Calculated properties

GAM gives hexagonal HfN₂Sc (P6₃/mmc, No. 194) a cell volume per atom of 11.8 Å³ per atom. PET-OMat-S (machine-learned potential) predicts that tetragonal BaEu₃Zn₂ (P4mm, No. 99) has a cell volume per atom of 34.7 Å³ per atom.